crystal  space group  system  theory  formation enthalpy [eV per atom]  lab value
Cs2NbVBr6  P-3m1, No. 164  -  r²SCAN+rVV10  -1.5  -
β1-NdMg3  -  -  r2SCAN  -0.1  -
Rb2FeF6  I4/mmm, No. 139  -  r2SCAN  -2.7  -
LaHgGa  P63/mmc, No. 194  -  PBEsol  -0.6  -
Mg4TlPb  P4/mmm, No. 123  -  r2SCAN  -0.1  -
BaSrNCl  R-3m, No. 166  -  r²SCAN+rVV10  -1.7  -
BaThV2O8  I-4m2, No. 119  -  r2SCAN  -3.2  -
MgB2O4  Ama2, No. 40  -  r2SCAN  -2.7  -
NiMnAl2O6  R3, No. 146  -  r²SCAN+U  -2.5  -
Cs3AgSn4  Cmcm, No. 63  spin polarisation off  r2SCAN  -0.3  -
Co2ZnSi  Fm-3m  -  r2SCAN  -0.2  -
CdAsO2Cl  P1, No. 1  -  HSE06+D3  -1.2  -
Mn2Rh2Ir  I4/mmm  -  PBE  -0.2  -
Dy2AlGe2  P4/mbm, No. 127  -  PBE  -0.7  -
Mg(OH)2·H2O  Cc, No. 9  -  r²SCAN+D3  -1.6  -
PmCuSi  P-62m, No. 189  -  r2SCAN  -0.5  -
AgPN2  I-42d  -  HSEsol  -0.2  -
Tl4Cr8O25  P1, No. 1  -  r²SCAN+U  -1.6  -
Sr(OH)2  Cmc21  -  r²SCAN+rVV10  -1.9  Sr(OH)2 (Pnma): formation enthalpy = -959.4 kJ/mol (298 K)
Li7N2Br  R-3m, No. 166  -  r²SCAN+rVV10  -0.7  -
Ra2SrMoO6  C2/m, No. 12  -  PBEsol  -2.7  -
Ba2La2As3  I213  -  r2SCAN  -1.4  -
Rb2LaBr5  Pnma, No. 62  -  HSEsol  -2.1  -
Th3P4-type Zr3N4  -  -  r2SCAN  -1.7  -